DFT results

Crystal & Space group & Method & Result \\
\hline
PtCa$_2$Te$_4$O$_{10}$Cl$_2$ & P$\bar{1}$ & DFT-r2SCAN & average volume of calcium atoms by Bader partitioning 12.2 Å3; average volume of platinum atoms by Bader partitioning 19.3 Å3; average volume of tellurium atoms by Bader partitioning 19.2 Å3; average volume of chlorine atoms by Bader partitioning 30.7 Å3; average volume of oxygen atoms by Bader partitioning 14.5 Å3 \\
MgGaTe3 & P21/m & r2SCAN+rVV10 & average volume of magnesium atoms by Bader partitioning 7.1 Å3; average volume of gallium atoms by Bader partitioning 18.0 Å3; average volume of tellurium atoms by Bader partitioning 44.3 Å3 \\
InIr$_2$Sc$_3$ & P4/mmm & DFT-r2SCAN & average volume of scandium atoms by Bader partitioning 10.7 Å3; average volume of iridium atoms by Bader partitioning 25.0 Å3; average volume of indium atoms by Bader partitioning 30.0 Å3 \\
C$_3$H$_5$NO$_3$ & P2$_1$/c & r2SCAN+rVV10 & average volume of carbon atoms by Bader partitioning 6.1 Å3; average volume of hydrogen atoms by Bader partitioning 4.1 Å3; average volume of oxygen atoms by Bader partitioning 16.6 Å3; average volume of nitrogen atoms by Bader partitioning 13.0 Å3 \\